First-principles data

Formula, Space group, Method, Result
tetragonal Ca2 Y1 Zn1, "P4mm, #99", r²SCAN, ⟨V_Bader⟩(Ca) 22.7 Å3; ⟨V_Bader⟩(Y) 38.2 Å3; ⟨V_Bader⟩(Zn) 43.2 Å3
orthorhombic Pd5 Si1 Y3, "Imma, #74", r²SCAN, ε1 at 633 nm -2.5; imaginary part of the dielectric function at 633 nm 16
monoclinic Au7 Pd5, "C2/m, #12", r²SCAN, unscreened free-carrier plasma energy ħω_p 5.65 eV; smallest principal value of unscreened ħω_p 4.99 eV; lowest plasmon energy ħω_pl 22.57 eV; −Re(ε)/Im(ε) at a wavelength of 633 nm 0.45; solar absorptivity of the opaque material 35 %; visible transmittance T_vis at a film thickness of 10 nm 27 %
orthorhombic Ag1 Hg1 I1 S1, "P212121, #19", r²SCAN+rVV10, rate of change of the band gap with pressure 16.5 meV/GPa; theoretical ∂Eg/∂(ln V) -0.44 eV; theoretical volume deformation potential of the minimum direct band gap -0.44 eV; bulk modulus under hydrostatic loading 26.9 GPa